- the gas-phase dissociative electron attachment e⁻ + Ir(EtCp)(CO) → Ir(EtCp)⁻ + CO: r2SCAN-D4//ωB97X-D3(BJ) (remark: not checked against measurements; a ground state's spin is unsure) thermochemical threshold energy at 0 K 2.15 eV